Computed values

Crystal; Theory; Remark; Reaction energy with each species adsorbed separately [eV]
Ru(cyclo-CCHCHCHCH)* → Ru* + cyclo-CCHCHCHCH* on Ru(0001); rev-vdW-DF2; this method puts whole depositions too far uphill; 0.45